{"compound": "NaSrMnH6", "space_group": "F-43m", "method": "DFT-r2SCAN", "spacing between the uppermost valence band and the next one of like spin [eV]": 1.30}